We ran HSE06@PBE on a sheet of W2Se3S (+1.2% biaxial strain in its plane) (remark: doubtful) and found that its electron affinity is 3.30 eV.
We ran PBE on a 2D sheet of GeS2 and found that its electron affinity is 4.34 eV.
When a 2D sheet of WTe2 (+0.8% uniaxial strain in its plane, at right angles to a shortest lattice vector) is calculated with PBEsol, the electron affinity is 3.59 eV.
When a 2D sheet of GeSb2Se4 is calculated with LDA (remark: doubtful), the electron affinity is 4.80 eV.